Calculations on N on O's site near the interface of amorphous Al2O3 on amorphous InGaZnO4 (1.8 Å into the amorphous InGaZnO4 from interface 2, at a site bonded to 2 In + 2 Zn) with HSE06 (remark: one site in one model) yield a total spin magnetisation in charge state +5 of 0.00 μB, a shortest bond length of the N atom, to O, charge state +5 of 1.218 Å and an IAO charge of the N atom, charge state +5 of 0.21 e.
Calculations on the removal of one surface atom as SiCl4(g) on 4H-SiC(0001) (top Si atoms each bonded to one H) after replacing 9.2 H/nm² with Cl (surface area of 0.98 nm² per cell) with rev-vdW-DF2//r2SCAN+rVV10 (remark: not checked against measurements; a rebuilt layer, which a real surface needn't reach; an upper bound; on the hexagonally stacked one of this polytype's two terraces) yield an energy required for removal at the least strongly held site found, any ligands being taken from the surface of 6.97 eV.
Calculations on H3O⁺-assisted cleavage of the Si–N bond by HF in water for the SiF3-NHBH2 cluster model of SiBN (explicit solvation by 3 extra waters, 1 molar etchant in preassociated form, associative channel) with ωB97M-V/SMD//B3LYP-D4 (remark: this method missed its lab check) yield an electronic complexation energy (reactant complex minus separated reactants) of -24.5 kJ mol⁻¹, an electronic energy of the first transition structure (Si–F formation accompanied by H transfer) measured from the reactants at infinite separation of -25.9 kJ mol⁻¹, an electronic energy of intermediate 1 (adduct) referenced to the infinitely separated reactants of -50.4 kJ mol⁻¹, an electronic energy change from the isolated reactants to transition state 2 (hydrogen transfer) of -11.5 kJ mol⁻¹, an electronic energy of the second reaction intermediate (adduct) measured from the reactants at infinite separation of -54.3 kJ mol⁻¹ and an electronic energy of the silicon–nitrogen bond cleavage transition state (TS3) referenced to the infinitely separated reactants of -50.2 kJ mol⁻¹.
Calculations on the reaction TiCl4 → TiCl3* + Cl* (dissociative adsorption) on bare β-Ga2O3(010) (1.37 nm² cell) with r2SCAN+rVV10 (remark: this method missed its lab check on barriers; a higher saddle may lie on the way; a lower path may exist; other bonds change too; the saddle covers only a later part of the step; the saddle covers only part of the step) yield a barrier for the reverse reaction of 0.54 eV.
Calculations on an ordered monolayer of the carboxylic acid C13H26O2 (R-COOH → RCOO* + H*, R = dodecyl, H* on a surface anion) on pristine (110) surface of rutile GeO2 (areal density 2.8 nm⁻², 1-molecule supercell) with BEEF-vdW on rev-vdW-DF2 geometries (remark: this kind of calculation missed its lab check; sensitive to the slab's thickness; such changes were mostly too negative) yield a WF shift vs. uncoated substrate (flat-band vacuum-level step) of -2.53 eV.
With rev-vdW-DF2, we obtain for SiH4 adsorbed on Rh(111) precovered with 1.3 hfac per nm² (1.57 nm² cell, hfac: hexafluoroacetylacetonate) (remark: an adsorbed state may be short-lived; only a state on top of the layer, and a chemisorbed one may have been missed; it may split as it lands) an adsorbate net charge from Bader charge analysis of 0.03 e, a Δφ on adsorption of -0.01 eV and a highest harmonic vibrational frequency of the adsorbate of 2190 cm^-1.
Calculations on interstitial hydrogen in amorphous indium lanthanum oxide (In:La = 5:1) (site-averaged value) with r²SCAN (remark: a learned potential made the glass; probably too shallow; leaves out levels buried in the valence band, so may be too shallow) yield a position of the filled H Kohn–Sham state relative to the CBM at charge -1 of -1.22 eV.
Calculations on a strontium atom occupying a gallium lattice site in GaAl3P4 (No. 215) (alloy with an ordered atomic arrangement) with r²SCAN (remark: the spin is unsure) yield an unpaired electron count at charge +1 of 2, an unpaired electron count at charge 0 of 1, an unpaired electron count at charge -1 of 0.0, a local magnetic moment on the Sr atom in charge state +1, within its PAW sphere of 0.11 μB and a local magnetic moment on the Sr atom in charge state 0, within its PAW sphere of 0.05 μB.
Calculations on gaseous Ir(C5Me5)(CO) (name: carbonyl(pentamethylcyclopentadienyl)iridium) with G0W0@ωB97X-D3(BJ)//ωB97X-D3(BJ) (remark: not checked against measurements; a ground state's spin is unsure) yield a BE of occupied level 7 (levels counted from the highest, degeneracies grouped) of 9.0 eV, a BE of occupied level 8 (levels counted from the highest, degeneracies grouped) of 9.0 eV, a BE of occupied level 9 (levels counted from the highest, degeneracies grouped) of 9.4 eV, a BE of occupied level 10 (levels counted from the highest, degeneracies grouped) of 9.7 eV, a BE of occupied level 11 (levels counted from the highest, degeneracies grouped) of 10.2 eV and a BE of occupied level 12 (levels counted from the highest, degeneracies grouped) of 12.0 eV.
With RPBE, we obtain for an N dangling bond (backed by three Ga) near the interface of Al2O3 on GaN(0001) (1.0 Å into the GaN from interface 2, the N face, (000-1), of GaN against Al2O3, total charge 0, reaction: N-H + H′2 → N-H′ + HH′) (remark: one path at one site in one model; not checked against measurements) a ΔE_IS relative to a lone neutral passivated DB and H2 gas of 1.21 eV, a transition state (TS) energy with the non-interacting neutral passivated defect and H2 gas molecule as the reference of 4.15 eV and a FS energy vs. lone neutral passivated center and H2(g) of 1.22 eV.
Calculations on dissolved Os in Ir (Fm-3m) with r²SCAN (remark: this method missed its lab check on differences between solutes) yield an equilibrium activation energy for diffusion by the vacancy mechanism, relative to its most stable site of 4.85 eV.
Calculations on phosphorus-substituted GaN in the wurtzite structure at an anion-site concentration of 8.33% (σ = 0, Ga48P4N44 supercell, monodomain) with PBEsol (remark: not checked against measurements) yield a stiffness tensor element c11 of 313 GPa, a stiffness tensor element c12 of 118 GPa, a stiffness tensor element c13 of 86 GPa, a stiffness tensor element c33 of 353 GPa and a stiffness tensor element c44 of 84 GPa.
Calculations on WF6 adsorbed on Si-terminated tetragonal WSi2(112) precovered with 3.2 N(CH3)2 per nm² (in-plane cell area 1.24 nm²) with r2SCAN+rVV10//rev-vdW-DF2 (remark: the same calculation in rev-vdW-DF2 missed its lab check on clean surfaces) yield a binding energy to the surface (negative if bound) of -1.45 eV and an adsorption energy relative to that on the clean surface (positive = destabilized) of -0.01 eV.
With r2SCAN on r2SCAN+rVV10 geometries, we obtain for a surface Ga atom (bonded to 3 N, and to N of the adsorbate; level with the adsorbate-free surface's top heavy atom; Ga-N 1.92 to 1.96 Å, Ga-adsorbate N 1.96 Å) beside intact adsorbed Ti(NMe2)4 on bare GaN(10-10) (coverage 1.01 per nm²) (remark: partly dissociated, with a bond stretched by over 18%) a ground-state q_Bader(Ga) of 1.62 e and a Q_Bader of Ga (final state, incl. core-hole charge) of 1.92 e.
With r²SCAN, we obtain for an O atom (bonded to 1 In and 3 Zn; 2.93 Å from the defect) at an O vacancy holding one H (charge -1; as H on metal; the missing O was bonded to 3 In and 1 Zn; nearest metals In at 2.0 Å, Zn at 2.4 Å, In at 2.4 Å, In at 2.5 Å and Zn at 2.9 Å) in non-crystalline In–Ga–Zn oxide with [In]:[Ga]:[Zn] = 2:1:3 (remark: not checked against measurements; a learned potential made the glass; metals trap two of the electrons, and in HSE06 such forms are almost never as stable as charge +1; includes a lasting rearrangement of the glass; without the cell's charged background, about 0.2 eV higher per unit of positive charge; with the core hole its sign may differ) an O 1s XPS binding energy shift (initial-state approximation) referenced to the mean of all O sites in the defect-free film of -0.41 eV and a defect-induced initial-state shift in the O 1s binding energy of the same atom of 0.10 eV.
With LDA, we obtain for rock salt GaN with P on 4.17% of the anion sites (unstrained Ga48P2N46 supercell) (remark: the same calculation in r2SCAN+rVV10 missed its lab check) an E − E_wz of 896.7 meV per formula unit.
With r2SCAN+rVV10, we obtain for the reaction Zr* + 4 F* + 4 Ga(NMe2)3(g) → Zr vacancy + Zr(NMe2)4(g) + 4 GaF(NMe2)2(g) at a top Zr atom (originally bonded to 6 F) on (-111) crystal plane of beta-phase ZrF4, as a surface (surface area of 1.80 nm² per cell) (remark: this method missed its lab check on which materials etch) an overall reaction energy per removed atom of 4.72 eV.
Calculations on gaseous Co(allyl)(CO)3 (name: (allyl)tricarbonylcobalt) with G0W0@ωB97X-D3(BJ)//ωB97X-D3(BJ) (remark: not checked against measurements) yield a BE of occupied level 1 (levels counted from the highest, degeneracies grouped) of 7.6 eV, a BE of occupied level 2 (levels counted from the highest, degeneracies grouped) of 8.5 eV, a BE of occupied level 3 (levels counted from the highest, degeneracies grouped) of 8.8 eV, a BE of occupied level 4 (levels counted from the highest, degeneracies grouped) of 9.3 eV, a BE of occupied level 5 (levels counted from the highest, degeneracies grouped) of 9.3 eV and a BE of occupied level 6 (levels counted from the highest, degeneracies grouped) of 11.3 eV.
With HSE06+D3(BJ)//r2SCAN+rVV10, we obtain for a 4-atom Re cluster on bare MgO(100) (lowest form found, unreacted with the surface) (remark: the same calculation in r2SCAN+rVV10 missed its lab check; the program warned about an electronic state) an energy released per atom when isolated adatoms aggregate into the cluster (positive if exothermic) of 2.54 eV, an average energy per atom needed to remove all atoms of the cluster from the surface to vacuum as free atoms of 3.59 eV and a fragmentation energy into adsorbed clusters of 2 and 2 atoms of 4.08 eV.
With rev-vdW-DF2, we obtain for the band of the symmetric C-H stretch of CH3 bonded to three Ru (one mode per cell) at the reacting site after the step SiMe3* → SiMe2* + Me* (earlier: SiMe3(NMe2) dissociates at its bond to NMe2) on bare ruthenium (0001) substrate (in-plane cell area of 1.0 nm²) (remark: the product may have lower forms) a mean bond length ⟨r⟩ of the stretching bonds of 1.125 Å.
With rev-vdW-DF2//r2SCAN+rVV10, we obtain for the reaction ZnEt2 → ZnEt* + Et* (dissociative adsorption) on bare Cu2O(111) (in-plane supercell area of 1.24 nm²) (remark: not checked against measurements; the reference surface relaxed to a lower form) a ΔE_rxn (separated reactants → product) of -1.16 eV and a reaction energy referenced to the separated reactants, for the most favourable site found of -1.46 eV.
Calculations on vacancy-mediated calcium diffusion in Zr (No. 194) (substituting for Zr, as a complex with a vacant Zr site) with RPBE on r2SCAN geometries (remark: the same calculation in r2SCAN missed its lab check on differences between solutes) yield an activation energy for diffusion including vacancy formation, thermal equilibrium vacancies of 2.57 eV and an activation energy for diffusion with a frozen-in vacancy concentration of 0.51 eV.
Calculations on planar-constrained hexagonal h-Zn0.67Mg0.33O doped with Sc on 12.5% of cation sites and charge-balanced by 6.25% cation vacancies (fully relaxed, single Zn23Mg16Sc6O48 SQS) with r2SCAN+rVV10 yield an average Bader charge per Zn atom of 1.30 e, an average Bader charge per Mg atom of 1.74 e, an average Bader charge per Sc atom of 2.03 e and an average Bader charge per O atom of -1.46 e.
With one-shot HSE06 on r2SCAN+rVV10 orbitals and geometries, we obtain for a free-standing (111) film of 6 cation layers cut from monoclinic (P21/c) HfO2 (bare, doped with 2 Al for Hf and 1 O vacancy per 49 Å² cell, dopants in the second cation layer) (remark: not checked against measurements) an Al solution energy referenced to α-Al2O3 and m-HfO2 of 1.008 eV per Al.